{"compound": "Ag2TiCl6", "space_group": "R-3", "system": "on the lattice of Ag2ZrCl6", "method": "DFT-HSE06", "calculated smallest direct gap [eV]": 2.782}
{"compound": "ordered ZrS1.75Te0.25", "space_group": "R3m, rhombohedral", "system": "with the lattice vectors of Sn4S7Te", "method": "DFT-r2SCAN", "remark": "without LO-TO splitting", "highest zone-center phonon [cm-1]": 322}
{"compound": "AgHg2AlSe3S", "space_group": "Cm", "method": "DFT-r2SCAN", "volume [Å³/atom]": 26.1}
{"compound": "Ca3GeF2", "space_group": "Cmcm, orthorhombic", "method": "PET-MAD-S 1.6 (machine-learned potential)", "shear modulus (Hill average) [GPa]": 28.32, "Young's modulus (Hill average) [GPa]": 69.36, "Poisson's ratio (Hill average)": 0.225, "longitudinal speed of sound in a polycrystal [km/s]": 5.192, "transverse speed of sound in a polycrystal [km/s]": 3.094, "elastic Debye temperature [K]": 366.1}